ferroelectric LiNbO3 in R3c, started as Cc
functional: GGA-PBEsol
remark: doubtful: it includes the strain energy of another functional's geometry
energy relative to the R-3c structure: -25.39 meV/atom